the Pd-Au-Ga compound Pd<sub>2</sub>Au<sub>5</sub>Ga [Pbam] was studied in DFT-r2SCAN, where its main component V<sub>zz</sub> of the EFG tensor at Pd equals 4.70 ×10²¹ V/m², its electric field gradient asymmetry η at the palladium nucleus equals 0.88, its magnitude of C<sub>Q</sub>(Pd) equals 75.0 MHz, its highest pure quadrupole resonance frequency of palladium equals 20.2 MHz, its main component V<sub>zz</sub> of the EFG tensor at Ga equals 7.37 ×10²¹ V/m² and its electric field gradient asymmetry η at the gallium nucleus equals 0.44.

Na<sub>2</sub>SnSiO<sub>4</sub>(CO<sub>3</sub>) [P2<sub>1</sub>/m] was studied in DFT-r2SCAN, where its main component V<sub>zz</sub> of the EFG tensor at Na equals 1.04 ×10²¹ V/m², its electric field gradient asymmetry η at the sodium nucleus equals 0.90, its magnitude of C<sub>Q</sub>(Na) equals 2.62 MHz, its highest pure quadrupole resonance frequency of sodium equals 1.48 MHz, its main component V<sub>zz</sub> of the EFG tensor at Sn equals -6.32 ×10²¹ V/m² and its electric field gradient asymmetry η at the tin nucleus equals 0.21.

Within DFT-r2SCAN, barium platinum germanide (Ba<sub>2</sub>Pt<sub>8</sub>Ge) [Amm2] is found to have a main component V<sub>zz</sub> of the EFG tensor at Ba of 5.38 ×10²¹ V/m², an electric field gradient asymmetry η at the barium nucleus of 0.39, a magnitude of C<sub>Q</sub>(Ba) of 30.7 MHz, a highest pure quadrupole resonance frequency of barium of 15.7 MHz, a main component V<sub>zz</sub> of the EFG tensor at Ge of -7.02 ×10²¹ V/m² and an electric field gradient asymmetry η at the germanium nucleus of 0.52.

Nb4Al2CN [P-3m1] was studied in DFT-r2SCAN, where its main component V<sub>zz</sub> of the EFG tensor at Al equals -4.15 ×10²¹ V/m², its electric field gradient asymmetry η at the aluminum nucleus equals 0.00, its magnitude of C<sub>Q</sub>(Al) equals 14.7 MHz, its highest pure quadrupole resonance frequency of aluminum equals 4.41 MHz, its main component V<sub>zz</sub> of the EFG tensor at C equals 0.27 ×10²¹ V/m² and its electric field gradient asymmetry η at the carbon nucleus equals 0.00.

HoCoC [P42/mmc] was studied in DFT-r2SCAN, where its main component V<sub>zz</sub> of the EFG tensor at Co equals -12.1 ×10²¹ V/m², its electric field gradient asymmetry η at the cobalt nucleus equals 0.09, its magnitude of C<sub>Q</sub>(Co) equals 123 MHz, its highest pure quadrupole resonance frequency of cobalt equals 26.3 MHz, its main component V<sub>zz</sub> of the EFG tensor at C equals -2.65 ×10²¹ V/m² and its electric field gradient asymmetry η at the carbon nucleus equals 0.05.

cesium calcium titanium bromide (CsCaTiBr<sub>6</sub>) [C2] was studied in r2SCAN+U+rVV10, where its main component V<sub>zz</sub> of the EFG tensor at Cs equals -5.46 ×10²¹ V/m², its electric field gradient asymmetry η at the cesium nucleus equals 0.06, its magnitude of C<sub>Q</sub>(Cs) equals 0.453 MHz, its highest pure quadrupole resonance frequency of cesium equals 0.097 MHz, its main component V<sub>zz</sub> of the EFG tensor at Ca equals 0.71 ×10²¹ V/m² and its electric field gradient asymmetry η at the calcium nucleus equals 0.17.

lanthanum palladium copper silicide (La<sub>2</sub>Pd<sub>3</sub>CuSi<sub>4</sub>) [P-4m2] was studied in DFT-r2SCAN, where its main component V<sub>zz</sub> of the EFG tensor at La equals 4.46 ×10²¹ V/m², its electric field gradient asymmetry η at the lanthanum nucleus equals 0.40, its magnitude of C<sub>Q</sub>(La) equals 22.2 MHz, its highest pure quadrupole resonance frequency of lanthanum equals 4.69 MHz, its main component V<sub>zz</sub> of the EFG tensor at Cu equals -0.83 ×10²¹ V/m² and its electric field gradient asymmetry η at the copper nucleus equals 0.00.

KCuTiTeSe<sub>2</sub> [Cmcm] was studied in r2SCAN+rVV10, where its main component V<sub>zz</sub> of the EFG tensor at Te equals -8.75 ×10²¹ V/m², its electric field gradient asymmetry η at the tellurium nucleus equals 0.73, its main component V<sub>zz</sub> of the EFG tensor at Se equals -6.22 ×10²¹ V/m² and its electric field gradient asymmetry η at the selenium nucleus equals 0.84.

strontium magnesium niobium oxide (Sr<sub>3</sub>MgNb<sub>2</sub>O<sub>9</sub>) [P-3m1] was studied in DFT-r2SCAN, where its main component V<sub>zz</sub> of the EFG tensor at Mg equals -0.126 ×10²¹ V/m², its electric field gradient asymmetry η at the magnesium nucleus equals 0.00, its magnitude of C<sub>Q</sub>(Mg) equals 0.607 MHz, its highest pure quadrupole resonance frequency of magnesium equals 0.182 MHz, its main component V<sub>zz</sub> of the EFG tensor at Nb equals 1.06 ×10²¹ V/m² and its electric field gradient asymmetry η at the niobium nucleus equals 0.00.

Within DFT-r2SCAN, Ba<sub>3</sub>Y(BO<sub>3</sub>)<sub>3</sub> [R-3] is found to have a main component V<sub>zz</sub> of the EFG tensor at Ba of -7.60 ×10²¹ V/m², an electric field gradient asymmetry η at the barium nucleus of 0.58, a magnitude of C<sub>Q</sub>(Ba) of 43.4 MHz, a highest pure quadrupole resonance frequency of barium of 22.9 MHz, a main component V<sub>zz</sub> of the EFG tensor at B of 2.65 ×10²¹ V/m² and an electric field gradient asymmetry η at the boron nucleus of 0.15.

sodium silver indium fluoride (NaAgInF<sub>6</sub>) [P4<sub>2</sub>nm] was studied in DFT-r2SCAN, where its main component V<sub>zz</sub> of the EFG tensor at In equals 6.71 ×10²¹ V/m², its electric field gradient asymmetry η at the indium nucleus equals 0.74, its magnitude of C<sub>Q</sub>(In) equals 125 MHz and its highest pure quadrupole resonance frequency of indium equals 19.9 MHz.

Within DFT-r2SCAN, the Sc-Mg-Ag compound ScMg<sub>2</sub>Ag<sub>6</sub> [C2/c] is found to have a main component V<sub>zz</sub> of the EFG tensor at Sc of -0.59 ×10²¹ V/m², an electric field gradient asymmetry η at the scandium nucleus of 0.88, a magnitude of C<sub>Q</sub>(Sc) of 3.16 MHz, a highest pure quadrupole resonance frequency of scandium of 0.621 MHz, a main component V<sub>zz</sub> of the EFG tensor at Mg of -0.27 ×10²¹ V/m² and an electric field gradient asymmetry η at the magnesium nucleus of 0.65.

Within DFT-r2SCAN, NbSiP [I4/mmm] is found to have a main component V<sub>zz</sub> of the EFG tensor at Nb of 1.32 ×10²¹ V/m², an electric field gradient asymmetry η at the niobium nucleus of 0.00, a magnitude of C<sub>Q</sub>(Nb) of 10.2 MHz, a highest pure quadrupole resonance frequency of niobium of 1.70 MHz, a main component V<sub>zz</sub> of the EFG tensor at Si of -3.57 ×10²¹ V/m² and an electric field gradient asymmetry η at the silicon nucleus of 0.00.

Within DFT-r2SCAN, LaBi<sub>2</sub>O<sub>4</sub>F [P4/mmm] is found to have a main component V<sub>zz</sub> of the EFG tensor at La of -16.5 ×10²¹ V/m², an electric field gradient asymmetry η at the lanthanum nucleus of 0.00, a magnitude of C<sub>Q</sub>(La) of 81.9 MHz, a highest pure quadrupole resonance frequency of lanthanum of 17.6 MHz, a main component V<sub>zz</sub> of the EFG tensor at Bi of -26.2 ×10²¹ V/m² and an electric field gradient asymmetry η at the bismuth nucleus of 0.00.

Within DFT-r2SCAN, Ti<sub>4</sub>ZnC<sub>2</sub>S [P-6m2] is found to have a main component V<sub>zz</sub> of the EFG tensor at S of 2.74 ×10²¹ V/m², an electric field gradient asymmetry η at the sulfur nucleus of 0.00, a magnitude of C<sub>Q</sub>(S) of 4.60 MHz and a highest pure quadrupole resonance frequency of sulfur of 2.30 MHz.

the Sr-Ag-Sn compound Sr<sub>2</sub>Ag<sub>2</sub>Sn<sub>3</sub> [Cmcm] was studied in DFT-r2SCAN, where its main component V<sub>zz</sub> of the EFG tensor at Ag equals -2.71 ×10²¹ V/m² and its electric field gradient asymmetry η at the silver nucleus equals 0.37.

the Ca-La-Ag compound CaLa<sub>2</sub>Ag [Immm] was studied in DFT-r2SCAN, where its main component V<sub>zz</sub> of the EFG tensor at Ca equals 1.74 ×10²¹ V/m², its electric field gradient asymmetry η at the calcium nucleus equals 0.17, its magnitude of C<sub>Q</sub>(Ca) equals 1.72 MHz, its highest pure quadrupole resonance frequency of calcium equals 0.367 MHz, its main component V<sub>zz</sub> of the EFG tensor at La equals -18.6 ×10²¹ V/m² and its electric field gradient asymmetry η at the lanthanum nucleus equals 0.23.

Within DFT-r2SCAN, the Sr-Cd compound SrCd<sub>2</sub> [Imma] is found to have a main component V<sub>zz</sub> of the EFG tensor at Sr of 1.47 ×10²¹ V/m², an electric field gradient asymmetry η at the strontium nucleus of 0.20, a magnitude of C<sub>Q</sub>(Sr) of 10.8 MHz, a highest pure quadrupole resonance frequency of strontium of 1.80 MHz, a main component V<sub>zz</sub> of the EFG tensor at Cd of 5.50 ×10²¹ V/m² and an electric field gradient asymmetry η at the cadmium nucleus of 0.65.

MnP<sub>4</sub>O<sub>12</sub> [C2/c] was studied in r2SCAN+U, where its main component V<sub>zz</sub> of the EFG tensor at Mn equals -3.97 ×10²¹ V/m², its electric field gradient asymmetry η at the manganese nucleus equals 0.96, its magnitude of C<sub>Q</sub>(Mn) equals 31.7 MHz and its highest pure quadrupole resonance frequency of manganese equals 8.43 MHz.

Within DFT-r2SCAN, the Ca-Mg compound Ca<sub>5</sub>Mg<sub>2</sub> [R-3m] is found to have a main component V<sub>zz</sub> of the EFG tensor at Mg of 0.35 ×10²¹ V/m², an electric field gradient asymmetry η at the magnesium nucleus of 0.00, a magnitude of C<sub>Q</sub>(Mg) of 1.66 MHz and a highest pure quadrupole resonance frequency of magnesium of 0.499 MHz.

calcium nickel rhodium oxide (CaNiRhO<sub>4</sub>) [C2/c] was studied in r2SCAN+U, where its main component V<sub>zz</sub> of the EFG tensor at Ca equals 5.18 ×10²¹ V/m², its electric field gradient asymmetry η at the calcium nucleus equals 0.11, its magnitude of C<sub>Q</sub>(Ca) equals 5.11 MHz, its highest pure quadrupole resonance frequency of calcium equals 1.09 MHz, its main component V<sub>zz</sub> of the EFG tensor at Ni equals 6.16 ×10²¹ V/m² and its electric field gradient asymmetry η at the nickel nucleus equals 0.74.

Within DFT-r2SCAN, NaAuGa3 [I4mm] is found to have a main component V<sub>zz</sub> of the EFG tensor at Na of 0.71 ×10²¹ V/m², an electric field gradient asymmetry η at the sodium nucleus of 0.00, a magnitude of C<sub>Q</sub>(Na) of 1.80 MHz and a highest pure quadrupole resonance frequency of sodium of 0.898 MHz.

CaFe2NpO6 [P1] was studied in r2SCAN+U, where its main component V<sub>zz</sub> of the EFG tensor at Ca equals -1.35 ×10²¹ V/m², its electric field gradient asymmetry η at the calcium nucleus equals 0.93, its magnitude of C<sub>Q</sub>(Ca) equals 1.33 MHz and its highest pure quadrupole resonance frequency of calcium equals 0.260 MHz.

Within r2SCAN+rVV10, KH<sub>2</sub>F<sub>4</sub> [P-1] is found to have a main component V<sub>zz</sub> of the EFG tensor at K of -0.51 ×10²¹ V/m², an electric field gradient asymmetry η at the potassium nucleus of 0.55, a magnitude of C<sub>Q</sub>(K) of 0.750 MHz and a highest pure quadrupole resonance frequency of potassium of 0.394 MHz.

Within r2SCAN+rVV10, AcCeK2Te4 [P2/m, monoclinic] is found to have a main component V<sub>zz</sub> of the EFG tensor at Ac of 5.24 ×10²¹ V/m² and an electric field gradient asymmetry η at the actinium nucleus of 0.46.

the Ba-Ag-Au compound Ba<sub>2</sub>AgAu<sub>2</sub> [Immm] was studied in DFT-r2SCAN, where its main component V<sub>zz</sub> of the EFG tensor at Ba equals 4.28 ×10²¹ V/m², its electric field gradient asymmetry η at the barium nucleus equals 0.89, its magnitude of C<sub>Q</sub>(Ba) equals 24.4 MHz, its highest pure quadrupole resonance frequency of barium equals 13.7 MHz, its main component V<sub>zz</sub> of the EFG tensor at Ag equals 11.0 ×10²¹ V/m² and its electric field gradient asymmetry η at the silver nucleus equals 0.37.

Within DFT-r2SCAN, Sc<sub>8</sub>GeAs<sub>3</sub>Se<sub>4</sub> [R-3m] is found to have a main component V<sub>zz</sub> of the EFG tensor at Ge of 0.03 ×10²¹ V/m², a main component V<sub>zz</sub> of the EFG tensor at As of 0.36 ×10²¹ V/m², an electric field gradient asymmetry η at the arsenic nucleus of 0.12, a magnitude of C<sub>Q</sub>(As) of 2.72 MHz and a highest pure quadrupole resonance frequency of arsenic of 1.36 MHz.

Cd<sub>2</sub>GeP<sub>4</sub> [Pnma] was studied in DFT-r2SCAN, where its main component V<sub>zz</sub> of the EFG tensor at Cd equals 11.4 ×10²¹ V/m², its electric field gradient asymmetry η at the cadmium nucleus equals 0.06, its main component V<sub>zz</sub> of the EFG tensor at Ge equals -2.28 ×10²¹ V/m², its electric field gradient asymmetry η at the germanium nucleus equals 0.38, its magnitude of C<sub>Q</sub>(Ge) equals 10.8 MHz and its highest pure quadrupole resonance frequency of germanium equals 1.78 MHz.

C14H15NO [P-1] was studied in r2SCAN+rVV10, where its main component V<sub>zz</sub> of the EFG tensor at O equals 14.7 ×10²¹ V/m², its electric field gradient asymmetry η at the oxygen nucleus equals 0.81, its magnitude of C<sub>Q</sub>(O) equals 9.11 MHz, its highest pure quadrupole resonance frequency of oxygen equals 2.49 MHz, its main component V<sub>zz</sub> of the EFG tensor at N equals -8.36 ×10²¹ V/m² and its electric field gradient asymmetry η at the nitrogen nucleus equals 0.28.

Within r2SCAN+U, sodium iron molybdenum oxide (NaFe<sub>4</sub>Mo<sub>5</sub>O<sub>20</sub>) [P-1] is found to have a main component V<sub>zz</sub> of the EFG tensor at Na of 2.09 ×10²¹ V/m², an electric field gradient asymmetry η at the sodium nucleus of 0.19, a magnitude of C<sub>Q</sub>(Na) of 5.26 MHz and a highest pure quadrupole resonance frequency of sodium of 2.65 MHz.

Within DFT-r2SCAN, Cs<sub>2</sub>PoF<sub>6</sub> [P-3m1] is found to have a main component V<sub>zz</sub> of the EFG tensor at F of 7.42 ×10²¹ V/m² and an electric field gradient asymmetry η at the fluorine nucleus of 0.07.

AuSTe2 [P-1, triclinic] was studied in r2SCAN+rVV10, where its main component V<sub>zz</sub> of the EFG tensor at S equals -18.8 ×10²¹ V/m², its electric field gradient asymmetry η at the sulfur nucleus equals 0.50, its magnitude of C<sub>Q</sub>(S) equals 31.5 MHz and its highest pure quadrupole resonance frequency of sulfur equals 16.4 MHz.